{"compound": "Sr2HfO4", "space_group": "P42/ncm", "system": "Ho on Hf's site", "method": "r²SCAN, against HSE06's band edges", "acceptor transition level relative to the valence band maximum [eV]": 1.21, "deepest defect level measured from the nearest band edge [eV]": 1.21, "defect-related photoluminescence (PL) peak energy [eV]": 3.15, "classical capture barrier [eV]": 2.34}
{"compound": "AuClO3Te", "space_group": "No. 2", "method": "r²SCAN+rVV10", "mass per unit volume [g/cm3]": 6.23, "E_hull (compound itself excluded from the hull) [meV per atom]": 77, "cohesive energy (E_coh) [eV/atom]": 3.40}
{"compound": "CaCuIn4", "space_group": "No. 63", "method": "r²SCAN", "mean atomic volume [Å³ per atom]": 23.1}
{"compound": "C3Ta2Ti", "space_group": "No. 71", "system": "(103) facet", "method": "r²SCAN", "surface energy [J/m2]": 1.79}
{"compound": "SrMnN2", "space_group": "P21/c", "method": "r²SCAN", "mean atomic volume [Å³ per atom]": 14.4}
{"compound": "BaO3Zn2", "space_group": "No. 71", "system": "(011) facet", "method": "r²SCAN+rVV10", "surface energy [J/m2]": 1.02}
{"compound": "Al2CS", "space_group": "No. 115", "method": "r²SCAN+rVV10", "formation enthalpy [eV/atom]": -0.68}
{"compound": "CaLu2Se4", "space_group": "No. 62", "method": "the study of doping limits (r²SCAN, against HSE06's band edges)", "E_CBM − E_pin for n-type doping [eV]": -0.55, "lowest Fermi level attainable by p-type doping, referenced to the VBM [eV]": 0.35, "lower of the n-type and p-type doping limits [eV]": -0.55}
{"compound": "B24ReTi11", "space_group": "No. 166", "method": "r²SCAN", "K0 [GPa]": 269}
{"compound": "As2BaFeIr", "space_group": "No. 119", "method": "r²SCAN", "mean atomic volume [Å³ per atom]": 21.3}
{"compound": "LaPd2O4", "space_group": "I41/a", "system": "interstitial He", "method": "r²SCAN", "He binding energy (one added atom) [eV]": -1.73, "partial atomic volume of a single added He atom [Å3]": 6.5, "change in total magnetic moment of the cell on adding one He atom [Bohr magnetons]": 2.11}
{"compound": "CuGa2O4", "space_group": "No. 141", "method": "r²SCAN+U", "G [GPa]": 76, "Young's modulus E [GPa]": 201}
{"compound": "Al4O7Sn", "space_group": "No. 15", "method": "HSE", "calculated min. direct gap [eV]": 4.10}
{"compound": "N20Nb15V", "space_group": "No. 8", "method": "DFT-LDA", "G [GPa]": 181, "Young's modulus E [GPa]": 454}
{"compound": "CuHg2AlSe4", "space_group": "I-4", "method": "r²SCAN", "formation enthalpy [eV/atom]": -0.51}
{"compound": "CuHfIr", "space_group": "No. 74", "system": "(001) facet", "method": "r²SCAN", "work function [eV]": 4.11}